DFT results

Formula & System & Functional & Remark & Harmonic wavenumber of the band's lowest mode [cm-1] & Harmonic wavenumber of the band's highest mode [cm-1] \\
\hline
a-SiO2 surface at a coverage of 4.1 OH/nm² & band of the rock of CH3 bonded to N (the 2nd highest in wavenumber of 3 such; 3 modes per cell) at the reacting site before the step O-H* + O-Hf(C5H5)(NMe2)2* → (O)2Hf(C5H5)(NMe2)* + HNMe2 (earlier: HfCp(NMe2)3 binds at O-H and loses NMe2 as HNMe2), cell area 1.5 nm² & r2SCAN+rVV10 & such values missed their lab check in r2SCAN+rVV10; one small patch, and a learned potential made the glass & 1141 & 1160 \\